Calculated properties

## anti-CdI2-type Ti2O (space group P-3m1)
DFT-PBEsol results
calculated band-gap energy: 0.00 eV